Calculated properties

cubic ZnS, B interstitial by DD-RSH-CAM (remark: a lower state may be missing; this method missed its lab check) -> transition level above valence band (+3/+1) 1.85 eV, transition level below conduction band (+3/+1) 2.24 eV, transition level above valence band (+1/0) 2.72 eV, transition level below conduction band (+1/0) 1.38 eV, transition level above valence band (0/-1) 3.37 eV, transition level below conduction band (0/-1) 0.73 eV
monoclinic ZrO2 (P21/c), complex formed by a Ge substitutional on Zr and a Ta substitutional on Zr, charge 0, spin 1/2, about C1 symmetry, nucleus: Ge with 3 O at 1.84 to 1.86 Å, part of the defect and with the most spin by r²SCAN on HSE06 geometries (remark: this charge is never the stable one; the isotropic part lacks core polarization) -> isotropic ⁷³Ge hyperfine coupling a -1023 MHz, axial ⁷³Ge hyperfine coupling b (A∥ = a + 2b) -15.3 MHz
non-crystalline Ga-Zn oxide of metal composition Ga:Zn = 1:1, O atom (bonded to 1 Ga and 2 Zn; 3.10 Å from the defect) at an O vacancy holding one H (charge -1; as H on metal; the missing O was bonded to 2 Ga and 1 Zn; nearest metals Ga at 1.7 Å, Ga at 2.0 Å, Zn at 2.2 Å, Ga at 3.6 Å and Ga at 3.6 Å) by HSE06 on r²SCAN geometries (remark: such values missed their lab check; a learned potential made the glass; metals trap two of the electrons) -> quadrupole coupling C_Q of ¹⁷O 4.95 MHz
pristine Ta(110), surface Ta atom (bonded to 10 Ta, and to 2 C of the adsorbate; level with the adsorbate-free surface's top heavy atom; one of 2 alike) beside intact adsorbed hexafluoroacetylacetone (enol), 0.81 nm⁻² coverage by PBEsol ΔSCF on r²SCAN+rVV10 geometries (remark: its lab check passed, but had no case like this) -> core-level Ta 4f7/2 binding energy (from the Fermi level, calibrated to one measured line) 21.93 eV, core-level Ta 4f7/2 binding-energy shift (relative to the substrate's own line) 0.36 eV
a-SiOₓ (x = 1.5, Si44O66 model), reaction Si-O + HCl → Si-Cl + H-O of one molecule with one Si-O bond, site selected for a low-lying product state, Si–O distance 1.63 Å, first shell of 4 O for the attacked Si and 2 Si for the leaving O, Si–O–Si = 153° by PBE0-D3(BJ) on r²SCAN+rVV10 geometries (remark: barely checked against measurements; the glass is a bond-switching model; probably about 0.2 eV too low, to judge by coupled cluster on molecules) -> transition-state energy (relative to the free gas and the empty glass) 1.20 eV, activation barrier (from the molecule's lowest state beside the bond) 1.27 eV
bixbyite In2O3 (Ia-3), complex formed by a N substitutional on O and a N substitutional on O, charge +2, spin 1, about C2 symmetry, nucleus: In with 5 O at 2.11 to 2.20 Å and 1 N at 2.47 Å, 2.47 Å from the atom with the most spin, mean of 2 alike by r²SCAN on HSE06 geometries -> quadrupole coupling eQVzz/h of ¹¹⁵In 232 MHz, net spin on the atom (in its Voronoi cell) 0.028 electrons
wurtzite AlN, P substitutional on Al, charge -1, spin 1/2, about Cs symmetry, nucleus: Al with 4 N at 1.87 to 1.90 Å, 6.63 Å from the atom with the most spin, mean of 2 alike by PBEsol on HSE06 geometries (remark: this charge is never the stable one; rough, as it's sensitive to the k-mesh; the isotropic part lacks core polarization) -> isotropic ²⁷Al hyperfine coupling a 8.95 MHz, axial ²⁷Al hyperfine coupling b (A∥ = a + 2b) 0.27 MHz
cubic Y2O3, Fe interstitial, at the lowest point of the migration energy curve by DFT (PBEsol) (remark: the supercell may bias an open shell's anisotropy; not checked against measurements) -> lowest principal value of the elastic dipole (positive if it expands the crystal) (charge +3, Fermi level at the valence band top) 12.0 eV, middle principal value of the elastic dipole (positive if it expands the crystal) (charge +3, Fermi level at the valence band top) 13.8 eV, highest principal value of the elastic dipole (positive if it expands the crystal) (charge +3, Fermi level at the valence band top) 16.8 eV